Task: estimate the LAK on r²SCAN geometries result for an In atom (with a share of the trapped electrons; neighbours O at 2.13, 2.19 and 2.21 Å; nearest metal Ga at 2.80 Å; 4.32 Å from the defect) at interstitial H (charge -1; as a hydroxyl; nearest metals Ga at 2.3 Å, Zn at 2.6 Å, Ga at 2.6 Å, In at 2.8 Å and Zn at 2.9 Å) in amorphous In-Ga-Zn oxide (In:Ga:Zn = 1:4:1) (remark: such values missed their lab check, which had only other elements; a learned potential made the glass; metals trap two of the electrons, and in HSE06 such forms are almost never as stable as charge +1; includes a lasting rearrangement of the glass).
Answer: QCC C_Q for In-115 -351 MHz and quadrupolar asymmetry 0.45